DFT results

## tetragonal perovskite lead titanate, N substituting for O (N_O), Wyckoff position 2c, coordinated by 2 Ti at an average distance of 1.97 Å
HSE06 results
shortest N–O separation, defect charge +5: 1.23 angstrom
off-center distance of the N dopant, charge state +5: 2.01 angstrom

## trigonal yttrium oxyfluoride, N substituting for O (N_O)
r²SCAN results
remark: this charge state isn't settled
shortest N–O separation, defect charge +5: 1.26 angstrom
off-center distance of the N dopant, charge state +5: 1.42 angstrom
shortest N–O separation, defect charge +4: 1.35 angstrom
off-center distance of the N dopant, charge state +4: 2.48 angstrom
shortest N–O separation, defect charge +2: 1.40 angstrom
off-center distance of the N dopant, charge state +2: 0.49 angstrom